ScAgS<sub>2</sub> (space group P3m1, #156) by HSE06 => calculated direct gap E<sub>g</sub>,dir 3.067 eV, Voigt–Reuss–Hill shear modulus 23.46 GPa, isotropic Young's modulus in the Voigt–Reuss–Hill (VRH) scheme 63.39 GPa, elastic stiffness coefficient c<sub>11</sub> 112.7 GPa, elastic stiffness coefficient c<sub>12</sub> 44.53 GPa, elastic stiffness coefficient c<sub>13</sub> 51.20 GPa
WSnS<sub>2</sub>Se<sub>2</sub> (space group R3m, #160) by rev-vdW-DF2 => volume 21.6 Å3/atom
aluminium telluride (space group I4<sub>1</sub>md, #109) by r2SCAN+D3(BJ) => harmonic mean of the directional hole effective masses 0.422 m_0
Tl2RuCl2Br4 (space group C2/m, #12) by HSE06 => calculated band gap 1.06 eV
CsRbPb2Br6 (space group P4/mmm), +3.6% shear strain between [110] and [001] by HSE06 => avg. NN distance r<sub>NN</sub> 3.207 angstrom, minimum distance from Cs to its nearest neighbors 4.167 angstrom, maximum first-shell Cs–neighbour separation r<sub>max</sub> 4.285 angstrom
TaNb<sub>5</sub>P<sub>6</sub> (space group Amm2, #38), ε<sub>biax</sub> = -3% in the (100) plane, all other strains zero by PET-MAD-S 1.6 (machine-learned potential) => E<sub>strain</sub> 34.05 meV/atom, average in-plane stress (σ<sub>xx</sub> + σ<sub>yy</sub>)/2 (tensile > 0) -12.10 GPa
Au<sub>2</sub>Pb<sub>3</sub> (space group P6<sub>3</sub>/mmc, #194), ε<sub>biax</sub> = +1% in the (0001) plane, all other strains zero by MS-PBEl => calculated band gap 0.00 eV
Mn<sub>2</sub>GeCl<sub>6</sub> (space group C2/m, #12) by HSE06 => calculated band gap 4.21 eV